crystal & symmetry & case & functional & remark & result \\
\hline
Si & P63/mmc & hexagonal-diamond structure, in tension along [10-10], other stresses relaxed & RPBE & - & σ$_{true}$ at 1% tensile strain 1.62 GPa; σ$_{true}$ at 2.5% tensile strain 3.97 GPa; σ$_{true}$ at 5% tensile strain 7.67 GPa; σ$_{true}$ at 7.5% tensile strain 11.0 GPa; σ$_{true}$ at 10% tensile strain 13.7 GPa; σ$_{true}$ at 12.5% tensile strain 15.9 GPa \\
α-cristobalite SiO2(101) with 4.9 single silanols per nm² & - & band of the O-H stretch of weakly hydrogen-bonded OH bonded to Ru and Si (one mode per cell) at the reacting site after the step Ru(chd)(CO)3 → Ru(chd)(CO)2* + CO (chd = 1,3-cyclohexadiene), 1.6 nm² cell & PBEsol & such values missed their lab check in r2SCAN+rVV10; the product may have lower forms & harmonic vibrational wavenumber ν̃ 3412 1/cm \\